[r2SCAN meta-GGA] Zr3WSe6 (R-3): density of states within about 0.2 eV of the Fermi level = 0.539 states/eV per atom
[r2SCAN meta-GGA] Pd2P (Cmc21): density of states within about 0.4 eV of the Fermi level = 0.336 states/eV per atom, shear modulus (Hill average) = 32.27 GPa, Young's modulus (Hill average) = 90.30 GPa, Poisson's ratio (Hill average) = 0.399, longitudinal speed of sound in a polycrystal = 4.567 km/s, transverse speed of sound in a polycrystal = 1.872 km/s